Calculated properties

formula; case; theory; remark; W 4f7/2 binding energy (referenced to the Fermi level, calibrated to one measured line) [eV]; W 4f7/2 core-level shift with respect to the substrate line [eV]
bare W(110); "surface W atom (bonded to 10 W, and to N of the adsorbate; 0.1 Å above the adsorbate-free surface's top heavy atom; one of 2 alike) beside intact adsorbed NO, coverage 0.88 per nm²"; PBEsol ΔSCF on r²SCAN+rVV10 geometries; "its lab check passed, but had no case like this; at best metastable, as a reacted form is lower"; 31.25; -0.14